r²SCAN predicts that tetragonal Au$_2$Se$_4$SiZn (No. 82) has a min. optical phonon freq. at Γ (imag. as negative) of -26.83 cm^-1.